| Crystal | Symmetry | Case | Method | Remark | Result |
|---|---|---|---|---|---|
| GeS<sub>2</sub> | Fdd2, orthorhombic | C atom occupying a S lattice site (site 1 of 3), 1/24 substitution | SOGGA11 | - | net spin moment of the cell 2 μB; largest spin moment on one atom 0.860 μB |
| Ca<sub>2</sub>RhNi<sub>3</sub>Sb<sub>4</sub> (calcium rhodium nickel antimonide) | C222, orthorhombic | Fe atom occupying a Ni lattice site (4-fold site), 1/9 substitution | DFT (r2SCAN) | doubtful: the k-mesh, or the interpolation on it, may be too coarse | lattice constant a 6.266 Å; lattice constant b 6.311 Å |
| CsAcSSe(11-20) surface | R3m, rhombohedral | 4.5 Å slab | hybrid DFT (HSE06) | - | ionization potential 5.14 eV |
| cubic Laves phase NbCo<sub>2</sub> | - | Bi atom occupying a Nb lattice site, 1/8 substitution | MACE-MPA-0 (machine-learned potential) | - | substitution energy 1.46 eV |